Simulation summary

GGA-PBEsol gives ordered Pb2AsCl0.5Br0.5 [P2/m] an isotropic shear modulus μ (Hill approximation) of 20.14 GPa, an E_VRH of 52.19 GPa, a Hill-averaged Poisson ratio of 0.296, a polycrystalline longitudinal elastic wave velocity vl of 2.978 km/s, a polycrystalline shear wave velocity of 1.604 km/s and a θD from the mean sound velocity of 173.5 K.

r²SCAN gives CdSn5Se6 [C2/m] a ΔEf of -0.44 eV per atom.

PET-OMAD-S (machine-learned potential) gives ordered Cd0.75Hg0.25S0.75Te0.25 [R3m] a lowest Γ-point phonon frequency excluding acoustic modes (imaginary reported as negative) of 28.42 cm-1.

HSE06 gives Be2PN3 [Cmc2_1] a calculated Eg (direct) of 6.538 eV.

r²SCAN gives Ru4NbY3 [P4/mmm] a ρ(300 K) of 6.8 μΩ·cm.

vdW-DF2 gives RhPt2Al4 [R-3m] a DOS near EF (about ±0.2 eV) of 0.217 states/eV per atom.

PET-OMAD-S (machine-learned potential) gives ordered In0.5Ga0.5P0.25As0.75 [P3m1] (+3.6% [0001] uniaxial strain) a lowest Γ-point phonon frequency excluding acoustic modes (imaginary reported as negative) of 36.56 cm-1.

r²SCAN predicts that Zr2TaCN [C2] has a mean atomic volume of 14.0 Å³/atom.